Simulation summary

Compound  Space group  Case  Theory  Remark  Result
half-Heusler ZrRuSb (110) surface  -  6.6-Å-thick slab  r²SCAN  -  average distance from each atom to its closest neighbor 2.611 angstrom; separation of the film's two opposite outermost atomic planes 4.552 angstrom; smallest interatomic separation 2.566 angstrom
MnPdTe4  C2/m  -  MACE-MPA-0 (machine-learned potential)  without LO-TO splitting  highest-frequency Γ mode without LO–TO splitting 200 cm^-1
WMo2VTe8  P3m1  neutral Te vacancy (site 4 of 8), 36-atom cell  BEEF-vdW  -  net spin magnetisation per cell 4.936 μB; maximum local spin moment 0.977 μB
V5GaGe2 (101) surface  I4/mcm, no. 140  4.3-Å-thick slab  PET-MAD-S 1.6 (machine-learned potential)  -  E_surf 2.1 J/m²
B4PAsSb2  R3m  neutral As-on-Sb antisite (site 2 of 2), 32-atom cell  DD-RSH-CAM  -  calculated widest band gap in the vicinity of the Fermi level 1.148 eV; calculated gap between the highest occupied and lowest unoccupied levels 1.148 eV
tetragonal SrHfO3  I4/mcm  Mo substituting for Sr, 1 in 8  r²SCAN  -  net spin magnetisation per cell 4 μB; maximum local spin moment 2.796 μB
TiNiSi-type MnNiGe (010) surface  -  5.4-Å-thick slab  HSE  doubtful: it includes the strain energy of another functional's geometry  E_surf 1.4 J/m²
Ta3Zn2N (001) surface  P4132, no. 213  3.5-Å-thick slab  GGA-PBEsol  doubtful: the k-mesh, or the interpolation on it, may be too coarse  WF 4.1 eV
FePd2Ni  P2/m, no. 10  point defect Ni_Pd^{0} (next to 4 Fe, 2 Ni and 6 Pd), 32-atom cell, μ_i = μ_i(pure element)  GGA-PBEsol  -  defect formation energy 0.1 eV
Nb4CuSi  P4/mcc  Au substituting for Cu, 1 in 4  HSE  -  substitution energy -0.2 eV
In6GaPAs6  P1, no. 1  -  GGA-PBEsol  doubtful: it relaxed to a cell whose proportions differ from the given one's by over 8%  calculated gap between the highest occupied and lowest unoccupied levels 0.000 eV
K2Pb2AsSb  P3m1  (11-20) surface, 8.8 Å film  rSCAN  doubtful: it includes the strain energy of another functional's geometry  E_surf 0.4 J/m²
Mn2Pt6Ni  Fmmm, no. 69  -  MACE-MPA-0 (machine-learned potential)  not the ground state  formation energy -0.3 eV/atom
MoRh2Co  I4/mmm, no. 139  -  HSE  -  net magnetic moment μ 0.6 μB per atom
Sn3S5Se  P31m, no. 157  -  rVV10  without LO-TO splitting  highest-frequency Γ mode without LO–TO splitting 303 cm^-1
MgGa2Se2Te2  P1, no. 1  -  MACE-MPA-0 (machine-learned potential)  -  polycrystalline shear modulus in the Voigt-Reuss-Hill approximation 16.86 GPa; Hill-averaged Young's modulus 42.87 GPa; polycrystalline Poisson's ratio ν (Hill average) 0.272; v_L (polycrystal) 3.421 km/s; v_t (polycrystal) 1.916 km/s; Debye temperature from elastic constants 204.8 K
RbCl2F  Cm  (010) surface, 6.9 Å film  HISS  -  ionization potential (IP) 7.8 eV
K2SeSO8  P1  -  MACE-MPA-0 (machine-learned potential)  -  volume 18 A^3/atom
NbAl8  C2/m, no. 12  pair arrangement: intermediate  GGA-PBEsol  doubtful: the cell, or its vacuum, may be too small for this result  defect–defect interaction energy (negative if attractive) -0.003 eV
Sr3Cd2P4 (010) surface  C2/m, no. 12  6.4-Å-thick slab  LDA  doubtful: it includes the strain energy of another functional's geometry  E_surf 1.0 J/m²
Pd5Ag7Sn3Sb  Pm  Pb substituting for Ag (site 6 of 7), 1 in 14  r²SCAN  -  substitution energy 0.7 eV
Ni2AgAl3  P3m1, no. 156  -  PET-OMat-S (machine-learned potential)  -  volume 14 A^3/atom
Be2SSe  I-42d, no. 122  -  DD-RSH-CAM  -  calculated widest band gap in the vicinity of the Fermi level 4.161 eV; calculated gap between the highest occupied and lowest unoccupied levels 4.161 eV
SrMg2Pt  R3m, no. 160  -  r²SCAN  -  cell parameter a 4.631 angstrom; length of lattice vector c 17.04 angstrom